Calculated properties

At the HSE06 (partly with r2SCAN force constants) + T-matrix and Boltzmann transport level, a tungsten dopant on a gallium site (WGa) in beta-Ga2O3 (octahedral Ga site, charge +3, no free-carrier scattering, 1e20 defects/cm³, averaged over directions) (remark: the same calculation in r2SCAN missed its lab check on dopants that give free carriers; the defect's scattering is probably a little low; the change in the bonds probably reaches beyond the atoms calculated) shows a 300 K lattice thermal conductivity with phonon MFPs boundary-limited to 20 nm of 4.28 W m-1 K-1, a 300 K lattice thermal conductivity with phonon MFPs boundary-limited to 100 nm of 5.80 W m-1 K-1 and a 300 K lattice thermal conductivity with phonon MFPs boundary-limited to 1000 nm of 7.72 W m-1 K-1.
At the HSE06 (partly with r2SCAN force constants) + T-matrix and Boltzmann transport level, an iron dopant on an aluminum site (FeAl) in wurtzite AlN (charge -1, 4 unpaired electrons, no free-carrier scattering, averaged over directions) (remark: the same calculation in r2SCAN missed its lab check on dopants that give free carriers; the defect's scattering is probably a little low; leaves out scattering by the defect's spin or reorientation) shows a phononic thermal conductivity at 300 K with 1 × 10¹⁷ defects per cubic centimeter of 339 W m-1 K-1, a lattice thermal conductivity (LTC) with 1 × 10^18 defects/cm^3 at T = 300 K of 330 W m-1 K-1, a kL (300 K, defect conc. 1e19 cm⁻³) of 276 W m-1 K-1, a κph (T = 300 K, N_def = 1 × 10²⁰ cm⁻³) of 141 W m-1 K-1 and a κph (T = 300 K, n_def = 1 × 10²¹ cm⁻³) of 46.5 W m-1 K-1.